Computed values

Crystal, Symmetry, Functional, Remark, Formation energy [eV per atom]
Zr4NiCu, Cmmm, optPBE-vdW, -, -0.22
BaAgC₂, P4/mmm, OFR2, -, 1.36
Al3W2V, P4/mmm, HSE, doubtful: the cell isn't fully relaxed, 0.20
MoHgInF₆, P312, mBEEF, -, -2.16
Sn₅S₂Se₃, I4/mmm, HSE, -, -0.36
Ca₂AlGaSb₂O₁₀, C2, r2SCAN+D3(BJ), doubtful: it includes the strain energy of another functional's geometry, -2.51
AuCu4InSn2, Pmm2, LDA, -, 0.11
Ba₂SrCa₇Cd₂, I4mm, BEEF-vdW, -, -0.10